amorphous Si3N4 with 4.3×10¹⁴ cm⁻² NH2 and 4.3×10¹⁴ cm⁻² NH, reaction N-H* + Hf(OiPr)4 → N-Hf(OiPr)3* + iPrOH (Hf(OiPr)4 = tetraisopropoxohafnium) at a full inhibitor layer of acetic acid (bound by AcOH + NH2* → C2H3O2* + NH3; 4.3 per nm²), less one molecule per cell,, 1.16 nm² surface unit cell
functional: r2SCAN+rVV10
remark: one patch of a glass that a learned potential made; the slab has a lower form
Bader charge of the reacting N atom at the transition state: -2.18 e
Bader charge of the reacting H atom at the transition state: 0.58 e
Bader charge of the reacting Hf atom at the transition state: 2.71 e
Bader charge of the reacting O atom at the transition state: -1.24 e

amorphous In-Ga-Zn oxide (In:Ga:Zn = 2:1:2), O atom (bonded to 1 In and 2 Zn; 2.69 Å from the defect) at interstitial H (charge -1; as a hydroxyl; nearest metals Zn at 2.6 Å, In at 2.7 Å, In at 2.7 Å, Zn at 2.9 Å and In at 2.9 Å)
functional: HSE06 on r2SCAN geometries
remark: such values missed their lab check; a learned potential made the glass; it may ionize in a larger cell; metals trap two of the electrons, and in HSE06 such forms are almost never as stable as charge +1
quadrupole coupling C_Q of ¹⁷O: 3.75 MHz

wz-AlN:Mg,Hf with 8.33% Mg and 8.33% Hf as percentages of all cation sites, 0 GPa, Al40Mg4Hf4N48 quasirandom supercell, single configuration
functional: PBEsol
longitudinal sound speed along c at open circuit: 8.85 km/s

tetragonal calcium cobalt silicide CaCo2Si2 [I4/mmm]
functional: RPBE + Boltzmann transport
remark: the same calculation in r2SCAN missed its lab check
electron mean free path at 295 K, as ρλ over the phonon-limited resistivity (along a): 11.9 nm
electron mean free path at 295 K, as ρλ over the phonon-limited resistivity (along c): 13.2 nm
current-weighted electron mean free path at 295 K (along a): 12.8 nm
current-weighted electron mean free path at 295 K (along c): 13.8 nm

gas-phase reaction PtCl2 → PtCl + Cl
functional: rev-vdW-DF2//PBE0-D3(BJ)
remark: not checked against measurements; spin-orbit coupling is treated only roughly
reaction enthalpy at 298 K: 370.1 kJ/mol

MoCl5_ads + H_ads → MoCl4_ads + HCl_ads on the Si termination of hexagonal MoSi2(10-11)
functional: RPBE//rev-vdW-DF2
remark: the surface itself rearranges; the saddle is only one stage's, and another may be higher; DFT didn't follow the whole path
activation barrier from the separately adsorbed reactants: 1.27 eV

Al(CH3CH(CH3)O)Cl2 adsorbate on Al3Ti(110) with Al termination
functional: RPBE//rev-vdW-DF2
remark: the same calculation in rev-vdW-DF2 missed its lab check
adsorption energy (negative if bound): -1.47 eV
formation energy (against Al(s), CH4(g), H2O(g), HCl(g) and H2(g)): -1.48 eV

hexagonal Ru [P6_3/mmc], substitutional Li solute on the Ru site at the (0001) deformation fault (I2)
functional: r²SCAN
remark: not checked against measurements; the reference site may not be converged
segregation energy (on the site nearest the fault plane, negative if bound): -0.341 eV

OH-terminated amorphous HfO2 (6.7 OH nm⁻²), reaction O-H* + HfCp2Cl2 → O-Hf(C5H5)2Cl* + HCl (HfCp2Cl2 = dichlorobis(cyclopentadienyl)hafnium) at a full inhibitor layer of aniline (bound by aniline + OH* → C6H6N* + H2O; 4.2 per nm²), 1.19 nm² surface unit cell
functional: ωB97M-V//r2SCAN+rVV10
remark: not checked against measurements; from a constrained structure, not a true saddle; one patch of a glass that a learned potential made
transition-state energy (relative to the separated reactants): 3.41 eV
activation barrier (from the adsorbed state): 4.28 eV
shift of the transition-state energy by the inhibitor (inhibited less uninhibited surface, each at its best site): 4.03 eV

AlN(0001) surface terminated by NH2 on three quarters of the top Al and by NH3 on the remaining quarter, reaction N-H* + SiMe3(NMe2) → N-SiMe3* + HNMe2 (SiMe3(NMe2) = (dimethylamino)trimethylsilane), 10 Pa gas pressure, 1.00 nm² cell
functional: transition-state theory on ωB97M-V//r2SCAN+rVV10
remark: r2SCAN+rVV10 missed its lab check on sticking probabilities; a lower path may exist; the polar slab has an unscreened field
log10 of the net rate per site in s⁻¹, ignoring competing reactions (150 °C): -28.8
log10 of the net rate per site in s⁻¹, ignoring competing reactions (250 °C): -23.9
log10 of the net rate per site in s⁻¹, ignoring competing reactions (350 °C): -20.6
log10 of the net rate per site in s⁻¹, ignoring competing reactions (450 °C): -18.2

substitutional As at a lattice site 0.7 Å below the stepped Mo(321) surface
functional: rev-vdW-DF2
remark: this method missed its lab check on pure metals
substitution energy (As taken from gaseous AsH3 minus 3/2 H2, Mo returned to solid Mo): -2.38 eV
segregation energy (from the like site 4.0 Å deep, negative if this site is favored): -2.02 eV

reaction Ta(N(CH3)2)4* → Ta(N(CH3)2)3* + N(CH3)2* on N-terminated ε-TaN(10-11)
functional: rev-vdW-DF2
remark: this method puts whole depositions too far uphill
reaction energy (each species adsorbed separately): -1.59 eV

Si on Zr's site in a stack of orthorhombic Hf0.5Zr0.5O2 between W(001) electrodes with 6.0 more O per nm², o-phase Hf0.5Zr0.5O2, distance to outer electrode plane 3.5 Å (interface 1), site CN = 7 (O), 7.5×10¹³ cm⁻²
functional: HSE06
remark: one site in one model; the defect moves or rebonds away from this site; includes a wider rearrangement of the stack; a hybrid's energy for a metal is a doubtful reference; not checked against measurements
formation energy at the electrode's Fermi level (against Si and hcp Zr): 3.64 eV

WI(a) → W(a) + I(a) dissociation step on the Si-terminated (112) facet of tetragonal WSi2
functional: RPBE//rev-vdW-DF2
activation barrier from the adsorbed reactant: 1.70 eV

CH4* on Si-terminated Mo5Si3(110)
functional: detailed balance with unit sticking on optB88-vdW//rev-vdW-DF2
remark: the same calculation in rev-vdW-DF2 missed its lab check on binding energies
log10 of the desorption rate constant in s⁻¹ (200 °C): 10.7
log10 of the desorption rate constant in s⁻¹ (300 °C): 10.9
log10 of the desorption rate constant in s⁻¹ (400 °C): 10.9

nitrided SiO2 on Si(110), Si atom (bonded to 1 O at 1.64 Å and 3 Si at 2.33 to 2.36 Å; 1.1 Å into the Si from the interface) in a stack
functional: HSE06 ΔSCF
remark: atoms' shifts narrowly missed their lab check; one small model of the interface; the frozen core made Si's shifts 12% too large in test molecules
core-level Si 2p binding-energy shift (relative to the mean line inside the Si): 0.83 eV

the gas-phase dissociative electron attachment e⁻ + GeBrI3 → GeI3 + Br⁻
functional: PBE0-D3(BJ)//ωB97X-D3(BJ)
remark: not checked against measurements
thermochemical threshold energy at 0 K: -0.37 eV

gas-phase dissociation Si(vinyl)4 → Si(vinyl)3 + C2H3
functional: PBE0-D3(BJ)//ωB97X-D3(BJ)
remark: not checked against measurements
bond dissociation energy at 0 K: 3.87 eV

diamond (C), substitutional Si dopant, electrically neutral, 1x10^20 defects/cc
functional: r2SCAN + T-matrix and Boltzmann transport
remark: this method missed its lab check
lattice thermal conductivity at 300 K (with only the defect's mass change): 1050 W/(m K)
lattice thermal conductivity at 300 K (with only the defect's force-constant change): 1260 W/(m K)

antipolar orthorhombic (Pbca) HfO2 with Al on 6.25% of the cation sites and compensating vacancies on 1.56% of the O sites, with the dopants filling adjacent cation planes in turn, normal to the polar phase's c axis, σ = 0, Hf30Al2O63 supercell
functional: PBEsol
remark: not checked against measurements
energy relative to the polar Pca21 phase: -5.0 meV per formula unit

bare tungsten(110), (cyclopentadienyl)trimethoxohafnium adsorbed on a full inhibitor layer of butanethiol (bound by BuSH → C4H9* + S* + ½ H2; 2.7 per nm²), less one molecule per cell,, 1.48 nm² surface unit cell
functional: rev-vdW-DF2//r2SCAN+rVV10
remark: not checked against measurements
molecular adsorption energy (negative if bound): -0.89 eV

the gas-phase reaction AsH2Ph → AsH2 + Ph
functional: PBE0-D3(BJ)
As-C distance to the leaving ligand in the reactant: 1.954 Å
total Wiberg-Mayer bond order to the leaving ligand: 0.97
relaxed force constant of the bond that breaks: 261 N/m
Bader charge on the leaving ligand in the reactant: -0.31 e
electronic dissociation energy to unrelaxed fragments: 322 kJ/mol

aqueous complex formation ([Cu(H2O)6]^2+ + C2H3O3^- = [Cu(C2H3O3)(H2O)4]^+ + 2 H2O), ligand, in any protonation state: glycolate
functional: PBE0-D3(BJ)/SMD//B3LYP-D4 with no outer waters
remark: the same calculation in ωB97M-V/SMD missed its lab check; the method's mean absolute error on like measurements is 8.8 log units
log10 of the binding constant at 25 °C: 8.6

otherwise clean GaAs(001)-β2(2×4) surface, reaction AsH2* → AsH* + H* (decomposition of an adsorbed fragment; the group's H moves to a surface As atom that is three or more bonds from its site, and its As atom bonds to a surface Ga atom that is two bonds from its site) at a threefold atom at the trench's edge and the dimer atom that it bears (Ga-AsH2 and As-H), surface cell area 2.55 nm²
functional: HSE06-D3(BJ)//r2SCAN+rVV10
remark: not checked against measurements
reaction energy: 0.52 eV

4H-SiC, interstitial H atom adjacent to a C monovacancy, 4H polytype, charge 0, Cs symmetry, local vibrational mode: the highest of 2, mainly a stretch of Si-H
functional: r²SCAN
remark: rough, as the stretch pulls hard on its neighbours
isotope shift of the harmonic wavenumber (D in place of the defect's H): -379.4 cm-1
harmonic H/D wavenumber ratio (D in place of the defect's H): 1.371
isotope shift of the harmonic wavenumber (³⁰Si in place of ²⁸Si at a Si 1.59 Å from the defect's H): -1.0 cm-1

polar orthorhombic (space group No. 29) ZrO2 co-substituted with Al (3.12% of cation sites) and Sc (3.12% of cation sites) plus compensating O-site vacancies (1.56% of O sites), no applied stress, random alloy modelled by one Zr30AlScO63 SQS, single-domain, axis convention: 1 the longest axis, 3 parallel to P on the fluorite-referenced branch
functional: r2SCAN+rVV10
remark: not checked against measurements
elastic constant C11: 333 GPa
elastic constant C22: 378 GPa
elastic constant C33: 375 GPa
elastic constant C23: 124 GPa
elastic constant C13: 97 GPa
elastic constant C12: 133 GPa

outward migration of oxygen at Cu(111), 2.0 O atoms/nm², from the most stable subsurface site within 2.15 Å of the surface to the most stable surface site
functional: rev-vdW-DF2
overall barrier (without zero-point energy): 0.07 eV
zero-point correction to the barrier: 0 eV
rate prefactor (300 °C): 4.6e+12 s⁻¹

amorphous Ga2O3 (a-Ga2O3), Ga atom (bonded to 4 O; to 5 O without the defect; 3.81 Å from the defect) at an O vacancy (charge 0; the missing O was bonded to 3 Ga; nearest metals Ga at 1.6 Å, Ga at 1.6 Å, Ga at 3.0 Å, Ga at 3.1 Å and Ga at 3.8 Å)
functional: r²SCAN
remark: not checked against measurements; a learned potential made the glass; with the core hole its sign may differ
initial-state Ga 1s binding-energy shift (relative to its element's mean in the defect-free film): -0.07 eV
initial-state Ga 1s binding-energy shift (relative to the same atom without the defect): 0.04 eV

Rh [Fm-3m]
functional: r²SCAN
remark: not checked against measurements
Rh Frenkel pair formation energy (defects far apart): 7.85 eV

SiOCH, modeled as methylated amorphous SiO2 with 2.8 Si-CH3 and 1.4 OH per nm², reaction [C2H3O2]* + Ru(tmm)(CO)3 → [C2H3O2]Ru(tmm)(CO)2* + CO (Ru(tmm)(CO)3 = tricarbonyl(trimethylenemethane)ruthenium) at a full inhibitor layer of acetic acid (bound by AcOH + OH* → C2H3O2* + H2O; 0.7 per nm²), 1.45 nm² surface unit cell
functional: rev-vdW-DF2//r2SCAN+rVV10
remark: not checked against measurements; one patch of a glass that a learned potential made; the slab may have a lower form
reaction energy (from the separated reactants to the adsorbed products): 1.18 eV
reaction energy (from the separated reactants to the separated products): 1.35 eV

the gas-phase reaction YCp2Et → YCp2 + Et
functional: PBE0-D3(BJ)
remark: not checked against measurements
bond dissociation enthalpy at 298 K: 266.5 kJ/mol
reaction entropy at 298 K and 1 bar: 185 J/(mol K)

amorphous In-Ga-Zn oxide (In:Ga:Zn = 1:3:2), Ga atom (bonded to 5 O; 3.86 Å from the defect) at interstitial H (charge -1; as a hydroxyl; nearest metals Zn at 2.4 Å, Zn at 2.5 Å, Zn at 2.8 Å, In at 2.9 Å and Ga at 2.9 Å)
functional: LAK on r2SCAN geometries
remark: such values missed their lab check; a learned potential made the glass; metals trap two of the electrons, and in HSE06 such forms are almost never as stable as charge +1
quadrupole coupling C_Q of ⁷¹Ga: -12.9 MHz